Simulation summary

Within derived from DFT (r2SCAN), Ag2CdSiTeS3 [Cm, No. 8] is found to have a starting DFT (r2SCAN) gap for G0W0 of 0.99 eV.
3R-YCuO2 was studied in derived from DFT (r2SCAN), where its starting DFT (r2SCAN) gap for G0W0 equals 2.92 eV.
Within derived from DFT (r2SCAN), Sr9Cu2Cd4O14 [C2/m, No. 12] is found to have a starting DFT (r2SCAN) gap for G0W0 of 1.75 eV.
Within derived from DFT (r2SCAN), InAl2N3 [Cmc21, No. 36] is found to have a starting DFT (r2SCAN) gap for G0W0 of 2.02 eV.
LiNi3AlO5 [C2/m, No. 12] (start: r²SCAN) was studied in DFT (r2SCAN), where its starting DFT (r2SCAN) gap for G0W0 equals 2.20 eV.
Within derived from DFT (r2SCAN), monoclinic gallium(III) sulfide is found to have a starting DFT (r2SCAN) gap for G0W0 of 2.30 eV.
Within derived from DFT (r2SCAN), zircon-type LuVO4 [I41/amd] is found to have a starting DFT (r2SCAN) gap for G0W0 of 3.32 eV.
cadmium pyroarsenate (Cd2As2O7) [C2/c, No. 15] was studied in derived from DFT (r2SCAN), where its starting DFT (r2SCAN) gap for G0W0 equals 2.58 eV.
HgCd3Te4 [P-43m] was studied in derived from DFT (r2SCAN), where its starting DFT (r2SCAN) gap for G0W0 equals 0.74 eV.
Within derived from DFT (r2SCAN), Sr5Nb4O15 [P-3c1] is found to have a starting DFT (r2SCAN) gap for G0W0 of 3.47 eV.
Ag2HgSiSeS3 [Cm, No. 8] was studied in derived from DFT (r2SCAN), where its starting DFT (r2SCAN) gap for G0W0 equals 0.68 eV.
Within derived from DFT (r2SCAN), InPS4 [I-4] is found to have a starting DFT (r2SCAN) gap for G0W0 of 2.95 eV.
Within derived from DFT (r2SCAN), rubidium trimolybdate (Rb2Mo3O10) [C2/c, No. 15] is found to have a starting DFT (r2SCAN) gap for G0W0 of 3.80 eV.
Within derived from DFT (r2SCAN), anti-bixbyite magnesium phosphide is found to have a starting DFT (r2SCAN) gap for G0W0 of 1.97 eV.
Within derived from DFT (r2SCAN), AgCdInS3 [Cm, No. 8] is found to have a starting DFT (r2SCAN) gap for G0W0 of 0.61 eV.
K2Sr3I8 [C2/m, No. 12] was studied in derived from DFT (r2SCAN), where its starting DFT (r2SCAN) gap for G0W0 equals 4.67 eV.
Within derived from DFT (r2SCAN), zinc-blende gallium antimonide [F-43m, No. 216] is found to have a starting DFT (r2SCAN) gap for G0W0 of 0.52 eV.
Within derived from DFT (r2SCAN), barium metatantalate (BaTa2O6) [Pbam, No. 55] (start: r²SCAN) is found to have a starting DFT (r2SCAN) gap for G0W0 of 3.47 eV.
Within derived from DFT (r2SCAN), monoclinic indium germanate is found to have a starting DFT (r2SCAN) gap for G0W0 of 2.71 eV.
Within derived from DFT (r2SCAN), potassium tetrachloroplumbate(II) (K2PbCl4) [Pbam, No. 55] is found to have a starting DFT (r2SCAN) gap for G0W0 of 3.76 eV.
Ag2HgSiSe4 [I-42m] was studied in derived from DFT (r2SCAN), where its starting DFT (r2SCAN) gap for G0W0 equals 0.30 eV.
Within DFT (r2SCAN), LaMnSbO6 [P312, No. 149] (start: r²SCAN) is found to have a starting DFT (r2SCAN) gap for G0W0 of 3.00 eV.
calcite-type iron borate (start: r²SCAN) was studied in DFT (r2SCAN), where its starting DFT (r2SCAN) gap for G0W0 equals 1.75 eV.
chalcopyrite BeSnAs2 [I-42d] was studied in derived from DFT (r2SCAN), where its starting DFT (r2SCAN) gap for G0W0 equals 0.99 eV.
Within derived from DFT (r2SCAN), wurtsalt ZnZrN2 is found to have a starting DFT (r2SCAN) gap for G0W0 of 2.48 eV.
Within derived from DFT (r2SCAN), Y2(SeO3)2(SeO4) [C2/c] is found to have a starting DFT (r2SCAN) gap for G0W0 of 4.63 eV.
tetragonal zirconium oxysulfide [P4/nmm, No. 129] was studied in derived from DFT (r2SCAN), where its starting DFT (r2SCAN) gap for G0W0 equals 1.19 eV.
Ag4Sb2O5 [Pnna, No. 52] was studied in derived from DFT (r2SCAN), where its starting DFT (r2SCAN) gap for G0W0 equals 2.06 eV.
AgGa3As2Se2 [Fmm2, No. 42] was studied in derived from DFT (r2SCAN), where its starting DFT (r2SCAN) gap for G0W0 equals 0.34 eV.